At the ωB97M-V with measured sublimation enthalpies level, the reaction MoH2Cp2(g) + 10 HCOOH(g) → Mo(s) + 20 CO(g) + 16 H2(g) (remark: this method missed its lab check) shows a ΔH_rxn(298 K) of 14.19 eV. According to ωB97M-V with measured sublimation enthalpies, the reaction IrCp(CO)2(g) + 29/2 H2O2(g) → Ir(s) + 7 CO2(g) + 17 H2O(g) (remark: this method missed its lab check) has a ΔH_rxn(298 K) of -48.45 eV. According to ωB97M(2) with measured sublimation enthalpies and rev-vdW-DF2's formation energy of the solid, the reaction Ni(PF3)4(g) + 2 SiH3Cl(g) → NiSi(s) + 4 PF3(g) + SiCl2(g) + 3 H2(g) (remark: the same calculation in ωB97M-V missed its lab check) has a ΔH_rxn(298 K) of 3.99 eV. According to ωB97M(2) with measured sublimation enthalpies, the reaction Ru(CH2CHCH2)2(cod)(g) + 3 H2(g) → Ru(s) + 7 C2H4(g) (cod: 1,5-cyclooctadiene) (remark: the same calculation in ωB97M-V missed its lab check) has a ΔH_rxn(298 K) of 2.14 eV.